First-principles data

Q: What does r2SCAN give for strontium substituting for silicon in zircon-type ZrSiO₄?
A: The dNN(Sr–O) at q = 0 is 2.20 Å, the Sr displacement from the ideal lattice site, charge state 0 is 0.83 Å, the dNN(Sr–O) at q = -1 is 2.16 Å, the Sr displacement from the ideal lattice site, charge state -1 is 0.83 Å, the dNN(Sr–O) at q = -2 is 2.16 Å and the Sr displacement from the ideal lattice site, charge state -2 is 0.91 Å.